A platinum-for-zirconium substitution in m-ZrO<sub>2</sub> (charge +1, spin 1/2, about C1 symmetry, nucleus: Zr with 7 O at 2.04 to 2.34 Å, 2.34 Å from the atom with the most spin) was studied in PBEsol on HSE06 geometries (remark: not checked against measurements), where its quadrupolar coupling constant of ⁹¹Zr equals -38.4 MHz.
Within DD-PBE0 on HSE06 geometries, the complex formed by a fluorine-for-oxygen substitution and a tantalum-for-hafnium substitution in ZrHfO<sub>4</sub> (space group Pc) (polar orthorhombic phase, Hf and Zr in alternate (001) planes, charge -1, spin 1/2, on the O site with 2 Hf and 2 Zr at a mean 2.19 Å, about C1 symmetry, nucleus: Zr with 7 O at 2.04 to 2.31 Å, 3.17 Å from the atom with the most spin) (remark: not checked against measurements; this charge is never the stable one) is found to have a quadrupolar coupling constant of ⁹¹Zr of -25.7 MHz.